Calculated properties

compound; space group; case; functional; remark; result
polar orthorhombic ZrO2 (space group Pca2₁); -; (001)-oriented film, ε = 0% (biaxial), monodomain, x1 along the long cell axis, x3 along P referenced to fluorite; r2SCAN+rVV10; not checked against measurements; piezoelectric constant d33,f of a clamped film (along its normal) -4.42 pm/V
AlB2-type hafnium diboride; P6/mmm; -; r2SCAN + Boltzmann transport with electron-phonon scattering; this method missed its lab check on Hall coefficients for a constant mean free path; "ordinary weak-field Hall coefficient at 295 K (negative if electron-like) (field along a) -20.6 ×10⁻¹⁰ m³/C; ordinary weak-field Hall coefficient at 295 K (negative if electron-like) (field along c) -11.4 ×10⁻¹⁰ m³/C; ordinary weak-field Hall coefficient at 295 K (negative if electron-like) (averaged over directions) -17.5 ×10⁻¹⁰ m³/C; phonon-limited Hall mobility at 295 K (from the means over directions) 360 cm²/(V s)"
a-InGaZnO (In:Ga:Zn = 1:1:2); -; "O atom (bonded to 1 Ga and 2 Zn; 3.81 Å from the defect) at interstitial H (charge +1; as a hydroxyl; nearest metals Ga at 2.4 Å, Zn at 2.6 Å, Zn at 2.8 Å, Ga at 2.8 Å and In at 3.0 Å)"; r2SCAN; "not checked against measurements; a learned potential made the glass; without the cell's charged background, about 0.2 eV higher per unit of positive charge; with the core hole its sign may differ"; "initial-state O 1s binding-energy shift (relative to its element's mean in the defect-free film) -0.07 eV; initial-state O 1s binding-energy shift (relative to the same atom without the defect) 0.01 eV"
*RuOF → *RuO + *F on Ru(0001) predosed with nitrogen to 5.9 atoms nm⁻²; -; lateral cell area: 1.02 nm²; rev-vdW-DF2; the barrier may be too high, as the path starts above the reactants' lowest state; "Ru-F distance in the transition state (breaking bond) 2.60 Å; magnitude of the transition state's imaginary frequency (rigid slab) 24 cm-1; net Bader charge on the adsorbate in the transition state -0.55 e; zero-point correction to the forward barrier -0.01 eV"
atomic O adsorbed on bare diamond(100), with symmetric dimers (2×1); -; 0.99 adsorbates per nm²; rev-vdW-DF2//r2SCAN+rVV10; the same calculation in r2SCAN+rVV10 missed its lab check; "adsorption energy (negative if bound) -5.26 eV; adsorption energy (against half a free O2 molecule) -2.18 eV"
the gas-phase reaction NbI2 → NbI + I; -; -; ωB97M-V//PBE0-D3(BJ); "not checked against measurements; unsure, as CCSD(T) disagrees"; "bond dissociation enthalpy at 298 K 326.7 kJ/mol; Gibbs energy of reaction at 298 K and 1 bar 293 kJ/mol; Gibbs energy of reaction at 500 K and 1 bar 268 kJ/mol; Gibbs energy of reaction at 700 K and 1 bar 243 kJ/mol"
aqueous reaction HF + H16Si10 (SMILES [SiH2]1[SiH]2[SiH2][SiH]3[SiH2][SiH]1[SiH2][SiH]([SiH2]2)[SiH2]3) → H17FSi10 (SMILES F[SiH]1[SiH2][SiH]2[SiH2][SiH]([SiH3])[SiH2][SiH]([SiH2]1)[SiH2]2); -; undissociated solutes at 1 mol L⁻¹ in pure water, no explicit solvent molecules; ωB97M-V/SMD//B3LYP-D4; "checked against only a few measurements; the continuum hydrates HF too weakly"; "Gibbs energy of reaction at 25 °C -56.3 kJ/mol; electronic energy of reaction -82.7 kJ/mol"
gas-phase electron-impact dissociative ionization e + MoCl2Br2 → MoCl2Br⁺ + Br + 2e; -; -; B2GP-PLYP-D3(BJ)//ωB97X-D3(BJ); not checked against measurements; thermochemical threshold energy at 0 K 11.71 eV
a-InGaZnO (In:Ga:Zn = 2:1:2); -; "O atom (bonded to 2 In and 1 Zn; to 1 In and 3 Zn without the defect; 3.82 Å from the defect) at interstitial H (charge -1; as a hydroxyl; nearest metals Zn at 2.4 Å, In at 2.5 Å, Zn at 2.7 Å, Zn at 2.7 Å and In at 2.9 Å)"; LAK on r2SCAN geometries; "such values missed their lab check; a learned potential made the glass; metals trap two of the electrons, and in HSE06 such forms are almost never as stable as charge +1; includes a lasting rearrangement of the glass"; quadrupole coupling C_Q of ¹⁷O 4.48 MHz
isolated neutral Zr–Pd atom pair; -; lowest potential curve found, separated-atom asymptote set to zero; scalar-relativistic PBE0; not checked against measurements; "interaction energy (0.7 Å apart) 902.5 eV; interaction energy (0.8 Å apart) 534.6 eV; interaction energy (0.9 Å apart) 315.4 eV; interaction energy (1 Å apart) 189.2 eV; interaction energy (1.1 Å apart) 115.5 eV; interaction energy (1.2 Å apart) 71.11 eV"
a Si dangling bond (backed by three Si) with added H near the interface of SiO2 on Si(001) (model 3); -; 0.9 Å into the Si from interface 2; r2SCAN; "one site in one model; a lower structure may be missing; the same calculation in HSE06 missed its lab check"; "binding energy (positive if bound) relative to interstitial H 8.3 Å into the Si (Fermi level at the VBM of Si) 2.12 eV; binding energy (positive if bound) relative to interstitial H 8.3 Å into the Si (Fermi level at mid-gap of Si) 2.50 eV; binding energy (positive if bound) relative to interstitial H 8.3 Å into the Si (Fermi level at the CBM of Si) 2.36 eV"
bare Pt(111) slab; -; "MoCl5 adsorbed on a full inhibitor layer of ethanol (bound by EtOH → C2H5O* + ½ H2; 4.2 per nm²), less one molecule per cell,, slab cell with a surface area of 1.67 nm²"; optB88-vdW//r2SCAN+rVV10; not checked against measurements; molecular adsorption energy (negative if bound) -1.46 eV
cubic titanium monocarbide; Fm-3m; random substitution of carbon by hydrogen, 6% of C sites, equivalent to 2.9 per 100 total lattice sites, no thermal vibrations, isotropic average; r2SCAN + Kubo-Greenwood on PBEsol geometries; not checked against measurements; "residual resistivity 158 μΩ cm; residual resistivity per defect concentration 55 μΩ cm per % of sites"
amorphous Al2O3 with 7.2 OH per nm²; -; "reaction [C3H7O]* + MoCl5 → Cl* + [C3H7O]MoCl4 at a full inhibitor layer of isopropanol (bound by iPrOH + OH* → C3H7O* + H2O; 3.6 per nm²), less one molecule per cell,, 1.11 nm² cell"; r2SCAN+rVV10; "an unconfirmed saddle; one patch of a glass that a learned potential made; the slab has a lower form"; "Bader charge of the reacting Al atom at the transition state 2.58 e; Bader charge of the reacting O atom at the transition state -1.10 e; Bader charge of the reacting Mo atom at the transition state 2.22 e; Bader charge of the reacting Cl atom at the transition state -0.68 e"
the first intermediate in the aqueous cleavage of the Si-O bond of SiF3-OSiH3 (a cluster model of SiO2) by NH2O⁻; -; "3 further explicit waters, etchant at 1 mol/L, associative path; at this point: adduct"; ωB97M-V/SMD//B3LYP-D4; -; "Si-O Wiberg bond order (bond to the leaving group) 0.69; intrinsic atomic orbital charge on the central Si 2.00 e; intrinsic atomic orbital charge on the leaving O -1.03 e; Si-N Wiberg bond order (new bond) 0.45"
diamond cubic elemental silicon; -; interstitial arsenic atom (As_{i}), defect charge +1, concentration 1e20 cm⁻³, carrier-phonon scattering not included; HSE06 (partly with r2SCAN force constants) + T-matrix and Boltzmann transport; "the same calculation in r2SCAN missed its lab check on dopants that give free carriers; from a small supercell, whose images affect the defect strongly"; "mean phonon-defect scattering rate (1 THz) 0.51 ns⁻¹; mean phonon-defect scattering rate (1.5 THz) 3.9 ns⁻¹; mean phonon-defect scattering rate (2 THz) 49 ns⁻¹; mean phonon-defect scattering rate (3 THz) 270 ns⁻¹; mean phonon-defect scattering rate (4 THz) 180 ns⁻¹; mean phonon-defect scattering rate (6 THz) 160 ns⁻¹"
gaseous Hf(NCO)⁻; -; triplet, anion of: (isocyanato)hafnium; ωB97X-D3(BJ); -; "Hirshfeld charge on the Hf atom -0.47 e; Hirshfeld charge on the isocyanato ligand -0.53 e; Hirshfeld spin population on the Hf atom 1.94; Hirshfeld spin population on the isocyanato ligand 0.06"
bare a-InGaZnO4; -; Cl atom (bonded to Si) of intact adsorbed SiH2Cl2, adsorbate coverage of 0.86 per nm²; r2SCAN ΔSCF on r2SCAN+rVV10 geometries; "its lab check passed, but had no case like this; one small patch, and a learned potential made the glass; at best metastable, as a reacted form is lower"; core-level Cl 2p3/2 binding energy (from the vacuum level of the adsorbate-free surface, calibrated to one measured line) 206.74 eV
Ru(EtCp)2 adsorbed on bare Ti(0001); -; 0.84 intact molecules per nm²; rev-vdW-DF2; "the same calculation in r2SCAN+rVV10 missed its lab check; the program warned about an electronic state; partly dissociated, with a bond stretched by over 18%; at best metastable, as a reacted form is lower in r2SCAN+rVV10"; adsorption energy (negative if bound) -4.26 eV
gaseous Mo(CO)3; -; name: tricarbonylmolybdenum; CCSD(T)//ωB97X-D3(BJ); not checked against measurements; "vertical electron affinity 1.27 eV; adiabatic electron affinity 1.36 eV; anion vertical detachment energy 1.35 eV"
gas-phase dissociation GaMe2(SiH3) → GaMe(SiH3) + CH3; -; -; PBE0-D3(BJ)//ωB97X-D3(BJ); not checked against measurements; bond dissociation energy at 0 K 3.03 eV
amorphous SiO2 with 4.1×10¹⁴ OH/cm²; -; reaction OH* + AcOH → OAc* + H2O (AcOH = acetic acid), supercell area 1.45 nm², p_gas = 10 Pa; transition-state theory on ωB97M-V//r2SCAN+rVV10; "r2SCAN+rVV10 missed its lab check on sticking probabilities; one patch of a glass that a learned potential made; the slab has a lower form"; "Arrhenius activation energy of the reaction from the adsorbed state (250 °C) 1.06 eV; log10 of the rate constant of the reaction from the adsorbed state in s⁻¹ (250 °C) 2.0; log10 of the reverse rate constant in s⁻¹ (250 °C) 5.9; log10 of the reaction probability per collision (250 °C) -6.6"
gas-phase dissociative electron attachment e⁻ + RhCp2 → RhCp⁻ + Cp; -; -; r2SCAN-D4//ωB97X-D3(BJ); not checked against measurements; thermochemical threshold energy at 0 K 3.06 eV
the gas-phase reaction Al(C2H5)Br2 → AlHBr2 + C2H4; -; -; ωB97M(2)//PBE0-D3(BJ); the same calculation in ωB97M-V missed its lab check on main-group barriers; activation enthalpy at 298 K (one step) 156.7 kJ/mol